Calculated properties

compound & symmetry & system & lab value & functional & result \\
\hline
As$_{2}$S$_{3}$ (arsenic trisulfide) & P$\bar{1}$ & two-dimensional crystal, 1L & bulk As2S3 (amorphous): optical gap = 2.3 eV (approximate one-photon absorption edge) & PBE+D2 & computed E$_{gap}$ 2.15 eV \\
cobalt silicide (Co$_{3}$Si$_{2}$) & P$\bar{6}$m2 & - & - & DFT-PBEsol & atomic volume 11.5 A^3/atom \\
MoN (molybdenum mononitride) & P6$_{3}$/mmc & neutral Va$_{\mathrm{Mo}}$ defect (site 1 of 2), Mo-rich case, periodic cell with 32 atoms & - & DFT-PBEsol & formation energy E$_{f}$ 1.52 eV \\
Pt2Mo-type Ni$_{2}$V & - & (001) slab, d$_{slab}$ = 11.3 Å & - & r2SCAN+rVV10 & D(E) averaged from about 0.2 eV below to about 0.2 eV above E$_{F}$ 1.157 states/eV per atom \\
intermetallic CaCdZn & Ima2 & Au$_{\mathrm{Cd}}$ defect, doped with 12.5% gold & - & DFT-PBE & lattice constant a 4.746 angstrom; b-axis lattice constant 7.984 angstrom; length of lattice vector c 7.556 angstrom; doped-site bond distance d$_{avg}$, averaged over the 10 nearest neighbours 3.091 angstrom; relative variation of the volume per atom -1.111 % \\
anatase HfO2 & I41/amd & (100) surface, 7.9 Å film & - & DFT-PBEsol & surface energy 1.10 J m-2 \\
AgInSe$_{2}$ (silver indium selenide) & P4/nmm & (100) slab, d$_{slab}$ = 7.9 Å & - & DFT-PBEsol & mean nearest-neighbour distance 2.563 angstrom; slab thickness between the outermost nuclei 9.067 angstrom; shortest interatomic distance 2.506 angstrom \\
GeSc2Te2S2 & I-4m2 & - & - & DFT (LDA) & ρ 5.000 g/cm³; mean nearest-neighbour distance 2.648 angstrom; lattice constant a 5.591 angstrom; length of lattice vector c 10.24 angstrom; avg. distance from Te to its 4 NNs 2.807 angstrom; avg. distance from S to its 4 NNs 2.678 angstrom \\
Cd2TeSe & P-4m2 & - & - & DFT (LDA) & Voigt–Reuss–Hill shear modulus 15.31 GPa; modulus of elasticity (Hill average) 41.79 GPa; energy relative to the composition-weighted average of CdTe and CdSe in their F$\bar{4}$3m forms 14.25 meV per atom; Poisson's ratio (Hill) 0.365; longitudinal wave velocity of the polycrystalline aggregate 3.479 km s⁻¹; v$_{t}$ (polycrystal) 1.605 km s⁻¹ \\
cadmium mercury zinc sulfide (CdHg$_{2}$ZnS$_{4}$) & Amm2 & - & - & DFT-PBEsol & lattice constant a 4.044 angstrom; b-axis lattice constant 8.122 angstrom; length of lattice vector c 11.51 angstrom \\
titanium nickel silicide (TiNiSi$_{2}$) & Pmn2$_{1}$ & (100) slab, d$_{slab}$ = 7.6 Å & - & RPBE & E$_{vac}$ − E$_{F}$ 4.17 eV \\
ScAlN2 & P4/mmm & (110) surface, 8.6 Å film & - & DFT-r2SCAN & computed minimum direct energy gap 1.836 eV \\